First-principles data

formula, theory, remark, "E_th (thermochemical, 0 K) [eV]"
Ti⁺ production in the gas phase through e⁻ + TiBr → Ti⁺ + Br + 2e⁻, ωB97M-V//ωB97X-D3(BJ), "not checked against measurements; unsure, as CCSD(T) disagrees; includes a large, rough spin-orbit shift", 10.21